According to r2SCAN+U, Fe4OF7 (Cm) has a mean Bader basin volume (Fe) of 9.3 Å³, a mean Bader basin volume (O) of 13.9 Å³ and a mean Bader basin volume (F) of 13.2 Å³. According to r2SCAN, orthorhombic intermetallic Sc₁₁Fe₄In₉ (Cmmm) has a mean Bader basin volume (Sc) of 12.6 Å³, a mean Bader basin volume (Fe) of 21.3 Å³ and a mean Bader basin volume (In) of 29.4 Å³.